Hf<sub>2</sub>CoNi (P4/mmm) by r2SCAN => Hf 5d partial density of states at the Fermi level per eV per Hf atom 0.79, Co 3d partial density of states at the Fermi level per eV per Co atom 0.25, Ni 3d partial density of states at the Fermi level per eV per Ni atom 0.61
La<sub>2</sub>YZnO (P4/mmm) by r2SCAN => La 5d partial density of states at the Fermi level per eV per La atom 0.99, La 4f partial density of states at the Fermi level per eV per La atom 0.11, Y 4d partial density of states at the Fermi level per eV per Y atom 0.83, Zn 3d partial density of states at the Fermi level per eV per Zn atom 0.014, O 2p partial density of states at the Fermi level per eV per O atom 0.035
Hf4MoPd3 (P4/mmm) by r2SCAN => Hf 5d partial density of states at the Fermi level per eV per Hf atom 0.94, Mo 4d partial density of states at the Fermi level per eV per Mo atom 0.99, Pd 4d partial density of states at the Fermi level per eV per Pd atom 0.29
Rh<sub>2</sub>CuSb (Fm-3m) by r2SCAN => Rh 4d partial density of states at the Fermi level per eV per Rh atom 0.90, Cu 3d partial density of states at the Fermi level per eV per Cu atom 0.094, Sb 5s partial density of states at the Fermi level per eV per Sb atom 0.055, Sb 5p partial density of states at the Fermi level per eV per Sb atom 0.44
La2PSe (Pmmn) by r2SCAN+rVV10 => La 5d partial density of states at the Fermi level per eV per La atom 0.50, La 4f partial density of states at the Fermi level per eV per La atom 0.088, P 3p partial density of states at the Fermi level per eV per P atom 0.060, Se 4p partial density of states at the Fermi level per eV per Se atom 0.046
Sc<sub>3</sub>Ni<sub>2</sub>Al<sub>4</sub> (P-6) by r2SCAN => Sc 3d partial density of states at the Fermi level per eV per Sc atom 0.41, Ni 3d partial density of states at the Fermi level per eV per Ni atom 0.20, Al 3p partial density of states at the Fermi level per eV per Al atom 0.18
Y2CoPdGe4 (Amm2) by r2SCAN => Y 4d partial density of states at the Fermi level per eV per Y atom 0.45, Co 3d partial density of states at the Fermi level per eV per Co atom 0.70, Pd 4d partial density of states at the Fermi level per eV per Pd atom 0.18, Ge 4s partial density of states at the Fermi level per eV per Ge atom 0.042, Ge 4p partial density of states at the Fermi level per eV per Ge atom 0.22
NiZr<sub>6</sub>Br<sub>15</sub> (Im-3m) by r2SCAN+rVV10 => Ni 3d partial density of states at the Fermi level per eV per Ni atom 1.42, Zr 4d partial density of states at the Fermi level per eV per Zr atom 1.12, Br 4p partial density of states at the Fermi level per eV per Br atom 0.053